First-principles data

ordered Sc0.5Ga0.5N (space group P3m1), cell parameters taken from ScAlN2 by PET-MAD-S 1.6 (machine-learned potential) → G_Hill 59.75 GPa, Young's modulus (Voigt–Reuss–Hill average) 161.7 GPa, elastic stiffness constant C11 282.6 GPa, elastic stiffness constant C12 140.9 GPa, elastic stiffness constant C13 144.4 GPa, elastic stiffness constant C33 229.2 GPa
cinnabar (mercury(II) sulfide) by PBEsol → G_Hill 16.26 GPa, Young's modulus (Voigt–Reuss–Hill average) 39.35 GPa, elastic stiffness constant C11 39.03 GPa, elastic stiffness constant C12 6.37 GPa, elastic stiffness constant C13 16.18 GPa [measured: C11 = 35.36 GPa (α (cinnabar), single crystal, constant electric field), C12 = 7.02 GPa (α (cinnabar), single crystal, constant electric field), C13 = 8.66 GPa (cinnabar, single crystal)]
Fe-Co-Pt compound Fe2Co3Pt (space group Cmmm) by MACE-MPA-0 (machine-learned potential) → G_Hill 50.56 GPa, Young's modulus (Voigt–Reuss–Hill average) 140.2 GPa, Hill-averaged Poisson ratio 0.386, polycrystalline longitudinal elastic wave velocity vl 5.025 km s⁻¹, S-wave velocity of the polycrystalline material 2.165 km s⁻¹, θD from elastic constants 314.6 K
Sc3Y2N5 (scandium yttrium nitride) (space group R-3m) by PET-OMat-S (machine-learned potential) → G_Hill 129.9 GPa, Young's modulus (Voigt–Reuss–Hill average) 311.8 GPa, elastic stiffness constant C11 346.7 GPa, elastic stiffness constant C12 92.16 GPa, elastic stiffness constant C13 79.77 GPa, elastic stiffness constant C33 362.9 GPa
Al3V3N8 (aluminum vanadium nitride) (space group P-6) by PET-OMat-S (machine-learned potential) → G_Hill 45.11 GPa, Young's modulus (Voigt–Reuss–Hill average) 123.9 GPa, elastic stiffness constant C11 219.3 GPa, elastic stiffness constant C12 141.8 GPa, elastic stiffness constant C13 114.4 GPa, elastic stiffness constant C33 289.6 GPa
Fe3Co2Ni7 (space group Amm2) by MACE-MPA-0 (machine-learned potential) → G_Hill 98.20 GPa, Young's modulus (Voigt–Reuss–Hill average) 253.0 GPa
Co-Pt-Ni compound CoPt2Ni3 (space group Cm) by MACE-MPA-0 (machine-learned potential) → G_Hill 91.77 GPa, Young's modulus (Voigt–Reuss–Hill average) 241.3 GPa
barium metatitanate (space group Pm-3m), cell parameters taken from BaTaO3 by PET-MAD-S 1.6 (machine-learned potential) → G_Hill 93.44 GPa, Young's modulus (Voigt–Reuss–Hill average) 226.0 GPa, elastic stiffness constant C11 226.4 GPa, elastic stiffness constant C12 81.28 GPa, elastic stiffness constant C44 110.7 GPa, Hill-averaged Poisson ratio 0.209 [measured: unstrained BaTiO3 (P4mm): shear modulus = 38 GPa (ceramic, 298 K, about 99% dense, ultrasonic), Poisson's ratio = 0.3 (ceramic, approximate value); unstrained BaTiO3 (cubic, Pm-3m): Young's modulus = 120 GPa (ceramic, above Tc), C11 = 214 GPa, C12 = 140 GPa, C44 = 108 GPa (single crystal, paraelectric phase)]
cadmium monosulfide (space group P63mc), cell parameters taken from CdSe by PET-OMat-S (machine-learned potential) → G_Hill 17.97 GPa, Young's modulus (Voigt–Reuss–Hill average) 44.03 GPa, elastic stiffness constant C11 52.05 GPa, elastic stiffness constant C12 16.80 GPa, elastic stiffness constant C13 11.52 GPa, elastic stiffness constant C33 56.33 GPa [measured: unstrained CdS (P63mc): shear modulus = 15 GPa, Young's modulus = 41 GPa (polycrystal, 298 K), C33 = 93.6 GPa; unstrained CdS (greenockite, P63mc): C12 = 55.4 GPa (single crystal); unstrained CdS (hexagonal, P63mc): C11 = 84.32 GPa (single crystal), C13 = 47.9 GPa (single crystal, 293 K, ultrasonic)]
gallium orthovanadate (space group Cmmm) by MACE-MPA-0+D3(BJ) (machine-learned potential) → G_Hill 84.99 GPa, Young's modulus (Voigt–Reuss–Hill average) 221.9 GPa, Hill-averaged Poisson ratio 0.305, polycrystalline longitudinal elastic wave velocity vl 7.750 km s⁻¹, S-wave velocity of the polycrystalline material 4.102 km s⁻¹, θD from elastic constants 631.1 K
YAl4N5 (yttrium aluminum nitride) (space group Immm) by PET-OMAD-S (machine-learned potential) → G_Hill 125.2 GPa, Young's modulus (Voigt–Reuss–Hill average) 315.3 GPa
Fe-Co-Pd compound Fe3Co2Pd (space group P-3m1) by EAM (force field) → G_Hill 62.42 GPa, Young's modulus (Voigt–Reuss–Hill average) 168.3 GPa, elastic stiffness constant C11 305.0 GPa, elastic stiffness constant C12 137.4 GPa, elastic stiffness constant C13 110.0 GPa, elastic stiffness constant C33 336.9 GPa
Fe-Mn-Pt-Ni compound FeMnPtNi (space group Pmmm) by PET-OMat-S (machine-learned potential) (remark: not the ground state) → G_Hill 71.05 GPa, Young's modulus (Voigt–Reuss–Hill average) 175.3 GPa
In3PAsSb (space group P3m1) by PBE (remark: doubtful: the k-mesh, or the interpolation on it, may be too coarse) → G_Hill 18.83 GPa, Young's modulus (Voigt–Reuss–Hill average) 49.70 GPa, elastic stiffness constant C11 71.25 GPa, elastic stiffness constant C12 40.01 GPa, Hill-averaged Poisson ratio 0.319, hardness (Vickers, empirical estimate) 2.844 GPa
Hf3TaTi4Si8 (hafnium tantalum titanium silicide) (space group Pm) by PET-OMat-S (machine-learned potential) → G_Hill 92.25 GPa, Young's modulus (Voigt–Reuss–Hill average) 230.5 GPa
Ba2SrSn3O9 (space group P-3m1) by SevenNet-l3i5 (machine-learned potential) → G_Hill 88.52 GPa, Young's modulus (Voigt–Reuss–Hill average) 219.4 GPa, Hill-averaged Poisson ratio 0.239, polycrystalline longitudinal elastic wave velocity vl 6.245 km s⁻¹, S-wave velocity of the polycrystalline material 3.657 km s⁻¹, θD from elastic constants 495.9 K
tellurium (space group P3121) by PET-MAD-S 1.6+D3(BJ) (machine-learned potential) → G_Hill 9.68 GPa, Young's modulus (Voigt–Reuss–Hill average) 25.37 GPa, elastic stiffness constant C11 29.20 GPa, elastic stiffness constant C12 11.72 GPa, elastic stiffness constant C13 21.66 GPa, elastic stiffness constant C33 48.33 GPa [measured: shear modulus = 16 GPa (trigonal), Young's modulus = 41.4 GPa, C11 = 32.7 GPa (trigonal, single crystal, constant electric field), C12 = 9 GPa (single crystal, 293 K, ultrasonic), C13 = 24.9 GPa (single crystal), C33 = 71.7 GPa (trigonal, single crystal, 298 K)]
PbMgSeTe (space group R3m) by PET-MAD-S 1.6 (machine-learned potential) → G_Hill 23.67 GPa, Young's modulus (Voigt–Reuss–Hill average) 60.61 GPa, elastic stiffness constant C11 77.35 GPa, elastic stiffness constant C12 31.27 GPa, elastic stiffness constant C13 31.07 GPa, elastic stiffness constant C33 72.35 GPa
OsPb (space group P213) by LDA → G_Hill 27.37 GPa, Young's modulus (Voigt–Reuss–Hill average) 77.85 GPa, elastic stiffness constant C11 213.3 GPa, elastic stiffness constant C12 143.9 GPa, elastic stiffness constant C44 23.34 GPa, Hill-averaged Poisson ratio 0.422
CuSrH3 (copper strontium hydride) (space group Pm-3m) by PET-OMat-S (machine-learned potential) → G_Hill 40.83 GPa, Young's modulus (Voigt–Reuss–Hill average) 101.5 GPa, elastic stiffness constant C11 107.8 GPa, elastic stiffness constant C12 44.83 GPa, elastic stiffness constant C44 48.56 GPa, Hill-averaged Poisson ratio 0.243
InAl6P2Sb5 (space group R3m) by MACE-MPA-0 (machine-learned potential) → G_Hill 24.36 GPa, Young's modulus (Voigt–Reuss–Hill average) 64.12 GPa, elastic stiffness constant C11 92.94 GPa, elastic stiffness constant C12 39.72 GPa, elastic stiffness constant C13 37.64 GPa, elastic stiffness constant C33 107.3 GPa
Li3CrS4 (lithium chromium sulfide) (space group P-43m) by PET-OMat-S (machine-learned potential) → G_Hill 4.37 GPa, Young's modulus (Voigt–Reuss–Hill average) 11.70 GPa, elastic stiffness constant C11 27.51 GPa, elastic stiffness constant C12 4.18 GPa, elastic stiffness constant C44 1.94 GPa, Hill-averaged Poisson ratio 0.337
Ta-W-Co compound TaW2Co2 (space group I4/mmm) by EAM (force field) → G_Hill 80.13 GPa, Young's modulus (Voigt–Reuss–Hill average) 212.4 GPa, elastic stiffness constant C11 289.6 GPa, elastic stiffness constant C12 167.3 GPa, elastic stiffness constant C13 166.1 GPa, elastic stiffness constant C33 250.3 GPa
HfCoSiGe (space group Pm) by MACE-MPA-0 (machine-learned potential) → G_Hill 45.92 GPa, Young's modulus (Voigt–Reuss–Hill average) 119.8 GPa
sylvite (muriate of potash) by PBE → G_Hill 9.36 GPa, Young's modulus (Voigt–Reuss–Hill average) 23.56 GPa, elastic stiffness constant C11 36.56 GPa, elastic stiffness constant C12 6.11 GPa, elastic stiffness constant C44 6.69 GPa [measured: shear modulus = 9.3 GPa, Young's modulus = 24 GPa (298 K, forged single crystal), C11 = 40.9 GPa (single crystal, 298 K, adiabatic), C12 = 7.25 GPa (rocksalt), C44 = 6.2 GPa (rock-salt, single crystal, 293 K)]
MnCo2NiAl4 (space group Cmmm), Cmmm order with 71% unlike pairs by SevenNet-l3i5 (machine-learned potential) → G_Hill 72.47 GPa, Young's modulus (Voigt–Reuss–Hill average) 189.8 GPa, largest normal-mode wavenumber at the simulation cell's Brillouin-zone center 374.9 1/cm, E − E(Pmmm ordering) 4.040 meV atom⁻¹
HfZr3O8 (space group C222) by PBE → G_Hill 41.70 GPa, Young's modulus (Voigt–Reuss–Hill average) 115.8 GPa, Hill-averaged Poisson ratio 0.389, polycrystalline longitudinal elastic wave velocity vl 6.443 km s⁻¹, S-wave velocity of the polycrystalline material 2.745 km s⁻¹
La2SbF2Cl (space group P4mm) by r2SCAN (remark: doubtful: the cell is unstable against strain in DFT) → G_Hill 18.05 GPa, Young's modulus (Voigt–Reuss–Hill average) 49.72 GPa, elastic stiffness constant C11 109.8 GPa, elastic stiffness constant C12 35.56 GPa, elastic stiffness constant C13 57.03 GPa, elastic stiffness constant C33 88.66 GPa
Mg3ZnO4 (space group C2/m) by MACE-MPA-0 (machine-learned potential) → G_Hill 96.80 GPa, Young's modulus (Voigt–Reuss–Hill average) 240.1 GPa
Zn2Hg3SeTe4 (space group Imm2) by Stillinger-Weber (force field) → G_Hill 17.19 GPa, Young's modulus (Voigt–Reuss–Hill average) 46.05 GPa, Hill-averaged Poisson ratio 0.339, polycrystalline longitudinal elastic wave velocity vl 3.127 km s⁻¹, S-wave velocity of the polycrystalline material 1.542 km s⁻¹, θD from elastic constants 165.2 K
Nb2TiO6 (space group P-3m1) by SevenNet-0 (machine-learned potential) → G_Hill 69.34 GPa, Young's modulus (Voigt–Reuss–Hill average) 186.6 GPa, elastic stiffness constant C11 283.5 GPa, elastic stiffness constant C12 148.1 GPa, elastic stiffness constant C13 169.6 GPa, elastic stiffness constant C33 274.6 GPa
Sr2HfSnO6 (strontium hafnium tin oxide) (space group C2/m) by PBE → G_Hill 75.09 GPa, Young's modulus (Voigt–Reuss–Hill average) 192.6 GPa, Hill-averaged Poisson ratio 0.282, polycrystalline longitudinal elastic wave velocity vl 6.059 km s⁻¹, S-wave velocity of the polycrystalline material 3.337 km s⁻¹